Task: estimate the DFT-PBEsol result for Sn2HgO2Cl2 (space group C2/m, no. 12).
Answer: computed VBM–CBM gap 1.8 eV

Task: estimate the SCAN+rVV10 result for ruthenium monosilicide (space group R-3m, no. 166).
Answer: density of electronic states g(E) within roughly 0.4 eV on either side of the Fermi level 0.122 states/eV per atom

Task: estimate the MACE-MPA-0 (machine-learned potential) result for W6B3C (space group Amm2, no. 38).
Answer: lowest zone-center optical phonon frequency (negative if imaginary) 71.17 cm^-1

Task: estimate the MACE-MPA-0 (machine-learned potential) result for ordered K1.5Rb0.5Se0.5Te0.5 (space group R3m, no. 160).
Answer: polycrystalline shear modulus in the Voigt-Reuss-Hill approximation 7.09 GPa, isotropic Young's modulus in the Voigt–Reuss–Hill (VRH) scheme 17.88 GPa, frequency of the highest optical mode at Γ in the computed cell 119.2 cm^-1, ΔH_mix relative to Rb4SeTe (R-3m) and K4SeTe (R-3m) 0.351 meV/atom, ν_VRH 0.261 and polycrystalline longitudinal sound velocity 2.928 km/s

Task: estimate the DFT (LDA) result for CuGaCl4 (space group I-4, no. 82) (remark: doubtful: it relaxed to a cell whose proportions differ from the given one's by over 8%).
Answer: average electron effective mass 0.43 m0

Task: estimate the MGGAC result for Cs2AgBr (space group P4/mmm, no. 123).
Answer: average electron effective mass 0.52 m0

Q: What does DFT (r2SCAN) give for Ru2Ni3Ag (space group P4/mmm, no. 123)?
A: The lowest zone-center optical phonon frequency (negative if imaginary) is 86.74 cm^-1.

Q: What does DFT (r2SCAN) give for CsAlSeS (space group Ama2, no. 40) (ε_[001] = -0.5%, uniaxial)?
A: The ε(0) is 7.

Q: What does hybrid DFT (HSE06) give for Ta2AlC MAX phase (space group P63/mmc) (+2.4% biaxial strain in the (10-10) plane) (remark: without LO-TO splitting)?
A: The highest optical phonon frequency at Γ is 700 cm^-1.

Task: estimate the DFT-PBEsol result for Y2Se3 (space group Fddd) (remark: without LO-TO splitting).
Answer: highest optical phonon frequency at Γ 226 cm^-1

Task: estimate the DFT-PBEsol result for Ni5Li (space group P4/mmm).
Answer: average volume per atom 11 Å³ per atom

Q: What does MACE-MPA-0 (machine-learned potential) give for CaAu2AgZn2 (space group P-3m1) (-3% biaxial strain in the (0001) plane) (remark: without LO-TO splitting)?
A: The highest optical phonon frequency at Γ is 181 cm^-1.

Task: estimate the SevenNet-0 (machine-learned potential) result for BiSbOS2 (space group Ima2, no. 46).
Answer: ΔE_f -0.6 eV/atom

Task: estimate the PET-MAD-S 1.6 (machine-learned potential) result for CsAgHfF6 (space group P312, no. 149).
Answer: ΔE_f -3.2 eV/atom

Q: What does hybrid DFT (HSE06) give for Y3PdAl3Ge2 (space group P-62m, no. 189)?
A: The density of electronic states g(E) within roughly 0.2 eV on either side of the Fermi level is 0.360 states/eV per atom.

Task: estimate the DFT (r2SCAN) result for LiGaSiSe4 (space group I-4, no. 82).
Answer: lowest zone-center optical phonon frequency (negative if imaginary) 69.88 cm^-1, ε_∞ (isotropic average) 5.434, n_∞ (orientational average) 2.331 and optical birefringence (extraordinary minus ordinary) 0.047